Computed values

Task: estimate the PET-OMAD-S (machine-learned potential) result for a neutral Si-on-Sn antisite (site 2 of 3) in Si2GeSn in Cm (36-atom cell, from the pure elements).
Answer: defect formation enthalpy ΔH<sub>f</sub> -0.13 eV